Ca substituting for Na (site 1 of 2) in Na2InRhO4 (space group P2/m) (1 in 8) was studied in GGA-PBEsol (remark: doubtful), where its total spin moment m_s of the cell equals 0.289 Bohr magnetons and its largest atomic spin magnetic moment equals 0.057 Bohr magnetons.
The neutral point defect V_Ba (9-fold site) in MgBa₂P₂ (space group Cmc2₁, orthorhombic) (30 atoms/cell) was studied in optB86b-vdW (remark: doubtful: the moment doesn't fit the electron count, so bands are partly filled on this k-mesh), where its total spin moment m_s of the cell equals 1.164 Bohr magnetons and its largest atomic spin magnetic moment equals 0.165 Bohr magnetons.
Sn substituting for In (site 1 of 2) in Sc4NiIn3 (space group P4/mmm) (1 in 12) was studied in r2SCAN+rVV10 (remark: doubtful), where its total spin moment m_s of the cell equals 4.499 Bohr magnetons.
A neutral Cu interstitial in SrCuCrS3 (space group P21/m) (24-atom cell) was studied in r2SCAN+rVV10 (remark: doubtful: the moment doesn't fit the electron count, so bands are partly filled on this k-mesh), where its total spin moment m_s of the cell equals 12.78 Bohr magnetons and its largest atomic spin magnetic moment equals 3.179 Bohr magnetons.
The neutral point defect V_As (site 5 of 8) in Ga₃In₅As₈ (space group Pm, monoclinic) (32 atoms/cell) was studied in GGA-PBEsol (remark: doubtful), where its total spin moment m_s of the cell equals 0.399 Bohr magnetons and its largest atomic spin magnetic moment equals 0.035 Bohr magnetons.
The point defect Ta_Hg in zinc-blende HgSe (substitution level 1/16) was studied in GGA-PBEsol (remark: doubtful: the moment doesn't fit the electron count, so bands are partly filled on this k-mesh), where its total spin moment m_s of the cell equals 0.739 Bohr magnetons and its largest atomic spin magnetic moment equals 0.256 Bohr magnetons.
The point defect Cd_In in MnIn₂TeO₈ (space group Cmmm, orthorhombic) (substitution level 1/4) was studied in BEEF-vdW, where its total spin moment m_s of the cell equals 5 Bohr magnetons and its largest atomic spin magnetic moment equals 2.741 Bohr magnetons.
Within DD-r2SCANH, the point defect As_Se in BeSe (space group P3̄m1, trigonal) (substitution level 1/18) (remark: doubtful) is found to have a total spin moment m_s of the cell of 0.000 Bohr magnetons and a largest atomic spin magnetic moment of 0.000 Bohr magnetons.